DFT results

Within hybrid DFT (HSE06), Ag5Zn (space group #187) is found to have a cell volume per atom of 17.3 Å³/atom.
Within DFT-PBEsol, NaAgS (space group #129) is found to have a cell volume per atom of 19.1 Å³/atom.